Computed values

NH₃ adsorbed on the Ru(0001) surface with 1.9 preadsorbed acetylacetonate ligands per nm², 1.59 nm² cell, acac: acetylacetonate / rev-vdW-DF2 / shortest N–Ru bond length between adsorbate and surface: 2.15 Å / N–H bond length in the adsorbate: 1.03 Å
NH₃/RuAl(110), clean surface, 1.00 intact molecules per nm² / RPBE / shortest bond from adsorbate N to surface Ru: 2.28 Å